DFT-r2SCAN predicts that In₂CF₂ (P-3m1, trigonal) has a Hill shear modulus of 55.49 GPa, a polycrystalline Young's modulus (Hill) of 145.6 GPa, a single-crystal elastic constant C11 of 216.6 GPa, a single-crystal elastic constant C12 of 78.10 GPa, a single-crystal elastic constant C13 of 104.8 GPa and a single-crystal elastic constant C33 of 159.8 GPa.

PET-OMat-S (machine-learned potential) gives Sn2BiSbTe5 (P1) (P1 order with 67% unlike pairs) a Hill shear modulus of 15.64 GPa, a polycrystalline Young's modulus (Hill) of 38.69 GPa, a highest zone-center phonon frequency of the computed cell of 140.6 cm-1, a configurational energy (Cm ordering taken as zero) of 0.503 meV atom⁻¹, a ν_VRH of 0.237 and a longitudinal wave velocity of the polycrystalline aggregate of 2.693 km s⁻¹.

rev-vdW-DF2 predicts that RhSeBr (P3m1, trigonal) (keeping the RhTeBr lattice) has a Hill shear modulus of 12.91 GPa, a polycrystalline Young's modulus (Hill) of 29.59 GPa, a single-crystal elastic constant C11 of 81.56 GPa, a single-crystal elastic constant C12 of 14.71 GPa and a single-crystal elastic constant C13 of 2.26 GPa.

Experimentally, CaWO4 (I41/a) has a shear modulus of 37 GPa, a Young's modulus of 96 GPa, a C11 of 143.87 GPa (single crystal), a C12 of 62.6 GPa (tetragonal, single crystal, 298 K) and a C13 of 39.2 GPa (tetragonal, single crystal, 298 K). DFT-r2SCAN gives calcium tungsten oxide (I4₁/a, tetragonal) a Hill shear modulus of 37.99 GPa, a polycrystalline Young's modulus (Hill) of 99.20 GPa, a single-crystal elastic constant C11 of 152.5 GPa, a single-crystal elastic constant C12 of 68.31 GPa and a single-crystal elastic constant C13 of 48.06 GPa.

SevenNet-l3i5 (machine-learned potential) predicts that WCo₁₂ (Im-3, cubic) has a Hill shear modulus of 30.71 GPa, a polycrystalline Young's modulus (Hill) of 87.80 GPa, a single-crystal elastic constant C11 of 299.6 GPa, a single-crystal elastic constant C12 of 160.6 GPa, a single-crystal elastic constant C44 of 16.49 GPa and a ν_VRH of 0.429.

PET-OMat-S (machine-learned potential) predicts that Sc₂Hf₃N₄ (P-3m1, trigonal) has a Hill shear modulus of 124.1 GPa, a polycrystalline Young's modulus (Hill) of 306.2 GPa, a single-crystal elastic constant C11 of 377.3 GPa, a single-crystal elastic constant C12 of 93.32 GPa, a single-crystal elastic constant C13 of 103.6 GPa and a single-crystal elastic constant C33 of 369.0 GPa.

MACE-MPA-0 (machine-learned potential) gives Ti3V3Ir2 (R32) a Hill shear modulus of 63.47 GPa, a polycrystalline Young's modulus (Hill) of 169.6 GPa, a single-crystal elastic constant C11 of 255.3 GPa, a single-crystal elastic constant C12 of 127.5 GPa, a single-crystal elastic constant C13 of 130.9 GPa and a single-crystal elastic constant C33 of 261.5 GPa.

SevenNet-l3i5 (machine-learned potential) gives CdAlSbTe (R3m) a Hill shear modulus of 13.39 GPa, a polycrystalline Young's modulus (Hill) of 35.83 GPa, a single-crystal elastic constant C11 of 58.02 GPa, a single-crystal elastic constant C12 of 29.81 GPa, a single-crystal elastic constant C13 of 22.69 GPa and a single-crystal elastic constant C33 of 64.46 GPa.

SevenNet-0 (machine-learned potential) gives Fe₂CoNi (P4/mmm, tetragonal) (keeping the Fe₂NiPt lattice) a Hill shear modulus of 20.49 GPa, a polycrystalline Young's modulus (Hill) of 57.76 GPa, a single-crystal elastic constant C11 of 109.9 GPa, a single-crystal elastic constant C12 of 107.2 GPa, a single-crystal elastic constant C13 of 92.90 GPa and a single-crystal elastic constant C33 of 155.4 GPa.

PET-OMAD-S (machine-learned potential) predicts that Sc₂PdSi₂ (C2/m, monoclinic) has a Hill shear modulus of 58.00 GPa, a polycrystalline Young's modulus (Hill) of 148.8 GPa, a ν_VRH of 0.283, a longitudinal wave velocity of the polycrystalline aggregate of 6.210 km s⁻¹, a transverse wave speed cT in a polycrystalline solid of 3.418 km s⁻¹ and a ΘD (elastic) of 442.1 K.

PET-OMat-S (machine-learned potential) predicts that MgGa2Te4 (Aem2) has a Hill shear modulus of 14.64 GPa, a polycrystalline Young's modulus (Hill) of 36.73 GPa, a highest zone-center phonon frequency of the computed cell of 254.4 cm-1, a configurational energy (I-42m ordering taken as zero) of -4.057 meV atom⁻¹, a ν_VRH of 0.254 and a longitudinal wave velocity of the polycrystalline aggregate of 3.046 km s⁻¹.

DFT-PBEsol predicts that LaAgSb (P6₃/mmc, hexagonal) has a Hill shear modulus of 39.01 GPa, a polycrystalline Young's modulus (Hill) of 98.53 GPa, a single-crystal elastic constant C11 of 132.7 GPa, a single-crystal elastic constant C12 of 60.17 GPa, a single-crystal elastic constant C13 of 44.66 GPa and a single-crystal elastic constant C33 of 82.95 GPa.